Calculated properties

We ran r²SCAN on RbCuF4 (space group P21/c) and found that its average QTAIM charge of Rb is 0.93 e, its average QTAIM charge of Cu is 1.62 e and its average QTAIM charge of F is -0.64 e.
When Sr2Ga5Ge3 (space group P-4m2) is calculated with r²SCAN, the average QTAIM charge of Sr is 1.41 e, the average QTAIM charge of Ga is -0.26 e and the average QTAIM charge of Ge is -0.50 e.
We ran r2SCAN+rVV10 on ordered Mg0.5Cd0.5Po (space group R3m) and found that its average QTAIM charge of Mg is 1.56 e, its average QTAIM charge of Cd is 0.50 e and its average QTAIM charge of Po is -1.03 e.
We ran r2SCAN+rVV10 on USeBr (space group P-1) and found that its average QTAIM charge of U is 1.89 e, its average QTAIM charge of Se is -1.19 e and its average QTAIM charge of Br is -0.71 e.
When Ca3Al11 (space group Immm) is calculated with r²SCAN, the average QTAIM charge of Ca is 1.30 e and the average QTAIM charge of Al is -0.36 e.
When V3O4F2 (space group Pmn21) is calculated with r2SCAN+U, the average QTAIM charge of V is 2.09 e, the average QTAIM charge of O is -1.18 e and the average QTAIM charge of F is -0.78 e.
We ran r2SCAN+rVV10 on Cs3SnBr7 (space group P4/mbm) and found that its average QTAIM charge of Cs is 0.86 e, its average QTAIM charge of Sn is 1.81 e and its average QTAIM charge of Br is -0.63 e.
We ran r2SCAN+rVV10 on Bi2Sb3 (space group Cm) and found that its average QTAIM charge of Bi is 0.24 e and its average QTAIM charge of Sb is -0.16 e.
We ran r2SCAN+U on Zn2VO4 (space group Imma) and found that its average QTAIM charge of Zn is 1.36 e, its average QTAIM charge of V is 2.21 e and its average QTAIM charge of O is -1.24 e.
When Mg4PdPt2Au (space group R-3m) is calculated with r²SCAN, the average QTAIM charge of Mg is 1.62 e, the average QTAIM charge of Pd is -1.22 e, the average QTAIM charge of Pt is -1.92 e and the average QTAIM charge of Au is -1.41 e.
When CaAgRhF6 (space group P42nm) is calculated with r²SCAN, the average QTAIM charge of Ag is 0.83 e, the average QTAIM charge of Ca is 1.71 e, the average QTAIM charge of Rh is 1.68 e and the average QTAIM charge of F is -0.70 e.
We ran r2SCAN+rVV10 on Nb2Se9 (space group C2/c) and found that its average QTAIM charge of Nb is 1.50 e and its average QTAIM charge of Se is -0.33 e.
We ran r²SCAN on Pd4B (space group I41/amd) and found that its average QTAIM charge of Pd is -0.11 e and its average QTAIM charge of B is 0.46 e.
We ran r²SCAN on Sc6C2PSe3 (space group C2/m) and found that its average QTAIM charge of Sc is 1.72 e, its average QTAIM charge of C is -2.23 e, its average QTAIM charge of P is -1.80 e and its average QTAIM charge of Se is -1.36 e.
We ran r²SCAN on Y5ZrIr6 (space group Immm) and found that its average QTAIM charge of Y is 1.69 e, its average QTAIM charge of Zr is 1.78 e and its average QTAIM charge of Ir is -1.71 e.
We ran r²SCAN on CaNiAl3 (space group Pnma) and found that its average QTAIM charge of Ca is 1.29 e, its average QTAIM charge of Ni is -3.50 e and its average QTAIM charge of Al is 0.74 e.